First-principles data

LiMn2N2F2 (Cm), -0.5% biaxial strain in the (001) plane | DFT (PBE) (remark: not the ground state) | largest spin moment on one atom 3.762 μB | energy relative to the unstrained cell 0.480 meV/atom | mean in-plane stress, positive in tension -0.955 GPa
Ce2RuAlO6 (P4/mmm, No. 123) | SevenNet-l3i5 (machine-learned potential) (remark: without LO-TO splitting) | highest zone-center phonon 680 cm-1
Cs2ScTa2O8 (P4/mmm, No. 123) | MACE-MPA-0 (machine-learned potential) | formation energy -2.5 eV/atom
Cu4PtNi2Al (R-3m, No. 166) | optB88-vdW (remark: doubtful: it includes the strain energy of another functional's geometry) | formation energy -0.1 eV/atom